Calculated properties

D019 Fe3Ga in P63/mmc, +1.6% uniaxial strain along [0001] by PBEsol+DMFT → largest lasting moment of a d shell in the paramagnet 1.514 μB, largest instantaneous moment of a d shell 2.206 μB, mass enhancement of the quasiparticles 3.897
MgIn₂Te₄ in P-42m by DFT-r2SCAN → density 5.027 g/cm³, mean distance to the nearest neighbour 2.811 Å, lattice constant a 6.285 Å, lattice constant c 6.391 Å, mean distance from the In site to its 4 nearest neighbours 2.821 Å; vs experimental value: MgIn2Te4 (β-Cu2HgI4 type, I-42m): density 5.39 g/cm³
Fe₂Pd₃Cu in P4/mmm, with the lattice vectors of Fe₂Pd₃Au by PBEsol+DMFT → largest lasting moment of a d shell in the paramagnet 2.906 μB, largest instantaneous moment of a d shell 3.018 μB
monoclinic Cu2GeS3 in Cc, -1.5% biaxial strain in the (001) plane by DFT-r2SCAN → volume 18 Å³/atom
Cs₂WO₂S₂ in C2/c, (001)-plane biaxial strain: -1.5% by DFT-PBEsol (remark: without LO-TO splitting) → top optical phonon 888 cm-1
ordered InP₀.₅Sb₀.₅ in Cm by DFT-r2SCAN → mean distance from the In site to its 4 nearest neighbours 2.700 Å
Mg₂Ni₄AsP₃ in Amm2, under +5.4% shear between [100] and [001] by DFT-r2SCAN (remark: without LO-TO splitting) → top optical phonon 479 cm-1
AsTeBr in P63mc by PET-OMat-S+D3(BJ) (machine-learned potential) → energy of formation -0.4 eV/atom
Ru₃P₂ in P-3m1 by MACE-MPA-0 (machine-learned potential) → elastic constant C44 121.9 GPa, Poisson's ratio (Hill average) 0.359, longitudinal speed of sound in a polycrystal 6.386 km/s, transverse speed of sound in a polycrystal 2.997 km/s, elastic Debye temperature 417.5 K
TlScTe₂ in R3m by PET-OMat-S (machine-learned potential) → volume 32 Å³/atom
Ga₄SnGe₃Se₄ in Cm by rVV10 → energy of mixing from GaGeSe and GaSnSe in the R-3m structure 3.473 meV/atom
WAg2Ni in Pmmm by HSEsol+SOC → calculated band gap 0.0 eV